First-principles data

crystal; space group; case; functional; remark; result
aluminum; Fm-3m, cubic; (111) cleavage through a layer of interstitial H, H areal density 14.52 nm⁻², i.e. 1 per 2D primitive cell, uncharged cell, interlayer spacing 2.30 Å at the cut; r2SCAN meta-GGA; the guests by themselves already part the crystal; cohesive stress at a rigid separation of 2.2 Å 1.68 GPa
Cu; Fm-3m; cleavage through a sheet of Y on Cu sites in the (111) plane, 4.52 Y per nm² or 1 per 4 primitive cells of the plane, neutral cell, cut between atomic planes 2.06 Å apart; r2SCAN meta-GGA; -; "cohesive stress at a rigid separation of 0.25 Å 8.12 GPa; cohesive stress at a rigid separation of 0.45 Å 10.3 GPa; cohesive stress at a rigid separation of 0.58 Å 10.5 GPa; cohesive stress at a rigid separation of 0.65 Å 10.5 GPa; cohesive stress at a rigid separation of 0.9 Å 9.71 GPa; cohesive stress at a rigid separation of 1.4 Å 7.24 GPa"